Q: What does hybrid DFT (HSE06) give for a (112̄0)-oriented trigonal Ta₂W₃Mo₄ surface (space group P3̄m1, No. 164) (8.9 Å slab) (remark: doubtful: it includes the strain energy of another functional's geometry)?
A: The surface energy is 3.4 J/m².

Q: What does r²SCAN+D3(BJ) give for a (100)-oriented monoclinic Ag₂SbF₈ surface (space group C2/m, No. 12) (10.0 Å slab) (remark: doubtful: it includes the strain energy of another functional's geometry)?
A: The surface energy is 0.2 J/m².

Task: estimate the hybrid DFT (HSE06) result for a (112̄0)-oriented rhombohedral Na₄AgI₅ surface (space group R3̄m, No. 166) (6.7 Å slab).
Answer: surface energy 0.2 J/m²

Task: estimate the DFT (PBEsol) result for a (112̄0)-oriented rhombohedral BaNiSn₂ surface (space group R3̄m, No. 166) (6.5 Å slab).
Answer: surface energy 0.8 J/m²

Task: estimate the DFT (PBEsol) result for a (101̄0)-oriented rhombohedral LiOsF₆ surface (space group R3̄, No. 148) (4.6 Å slab).
Answer: surface energy 0.2 J/m²

Q: What does DFT (PBEsol) give for a (001)-oriented monoclinic Ag₂CuIn₄ surface (space group C2/m, No. 12) (16.2 Å slab)?
A: The surface energy is 0.8 J/m².

Task: estimate the DFT (r2SCAN) result for a (101̄0)-oriented hexagonal Zr₃RhCo₂Ga₃ surface (space group P6̄2m, No. 189) (12.0 Å slab).
Answer: surface energy 2.2 J/m²

Task: estimate the DFT (r2SCAN) result for a (100)-oriented tetragonal MgCd₂Hg₂S₅ surface (space group I4̄m2, No. 119) (4.1 Å slab).
Answer: surface energy 0.3 J/m²

Task: estimate the hybrid DFT (HSE06) result for a (100)-oriented orthorhombic PdAu surface (space group Pmma, No. 51) (9.3 Å slab) (remark: doubtful: it includes the strain energy of another functional's geometry).
Answer: surface energy 1.1 J/m²

Q: What does hybrid DFT (HSE06) give for a (001)-oriented tetragonal Au₂Ag surface (space group I4/mmm, No. 139) (6.1 Å slab) (remark: doubtful: it includes the strain energy of another functional's geometry)?
A: The surface energy is 0.9 J/m².

Q: What does hybrid DFT (HSE06) give for a (001)-oriented orthorhombic BaCu₂HfSe₄ surface (space group I222, No. 23) (12.7 Å slab)?
A: The surface energy is 0.2 J/m².

Q: What does hybrid DFT (HSE06) give for a (110)-oriented cubic YPdAuIn surface (space group F4̄3m, No. 216) (4.8 Å slab) (remark: doubtful: it includes the strain energy of another functional's geometry)?
A: The surface energy is 1.0 J/m².

Q: What does DFT (LDA) give for a (100)-oriented tetragonal Zn₂In₃ surface (space group P4/mbm, No. 127) (10.8 Å slab)?
A: The surface energy is 0.8 J/m².

Q: What does DFT (r2SCAN) give for the (001) surface of Co3Si (space group Cmcm) (7.3 Å film)?
A: The surface energy is 2.4 J/m².

Q: What does DFT (PBEsol) give for a (112̄0)-oriented hexagonal Ti₄InC₂P surface (space group P6̄m2, No. 187) (6.2 Å slab)?
A: The surface energy is 2.4 J/m².

Task: estimate the DFT (r2SCAN) result for the (10-11) surface of Y3Pd3Ag2 (space group P63/mcm) (4.4 Å film).
Answer: surface energy 1.1 J/m²

Q: What does hybrid DFT (HSE06) give for a (100)-oriented orthorhombic In₂AlN₂As surface (space group Imm2, No. 44) (9.2 Å slab) (remark: doubtful: it includes the strain energy of another functional's geometry)?
A: The surface energy is 0.9 J/m².

Q: What does DFT (LDA) give for the (110) surface of ScTiNi2 (space group P4/mmm) (4.3 Å film) (remark: doubtful: it includes the strain energy of another functional's geometry)?
A: The surface energy is 1.7 J/m².

Task: estimate the DFT (PBEsol) result for a (100)-oriented monoclinic IrSi surface (space group P2₁/c, No. 14) (8.4 Å slab).
Answer: surface energy 1.9 J/m²

Q: What does HSEsol give for a (112̄0)-oriented hexagonal Hf₄GeC₂P surface (space group P6̄m2, No. 187) (8.3 Å slab) (remark: doubtful: it includes the strain energy of another functional's geometry)?
A: The surface energy is 2.5 J/m².

Task: estimate the DFT (r2SCAN) result for a (110)-oriented tetragonal Al₂SiS surface (space group I4̄2d, No. 122) (15.7 Å slab).
Answer: surface energy 0.8 J/m²

Q: What does PET-OMAD-S (machine-learned potential) give for a (110)-oriented chalcopyrite BeGeN₂ surface (5.9 Å slab)?
A: The surface energy is 2.2 J/m².

Task: estimate the DFT (r2SCAN) result for a (010)-oriented orthorhombic Cd₂ZnSeTe₂ surface (space group Cmc2₁, No. 36) (3.8 Å slab).
Answer: surface energy 0.2 J/m²

Q: What does r²SCAN+D3(BJ)-ATM+SOC give for a (100)-oriented orthorhombic CaPtAl surface (space group Pnma, No. 62) (7.1 Å slab) (remark: doubtful: it includes the strain energy of another functional's geometry)?
A: The surface energy is 1.5 J/m².